Simulation summary

At the PET-OMAD-S (machine-learned potential) level, In2Al4P3As3 [P3m1, no. 156] (+1% biaxial strain in the (0001) plane) shows a lowest zone-centre optic mode frequency (negative when imaginary) of 33.71 cm⁻¹.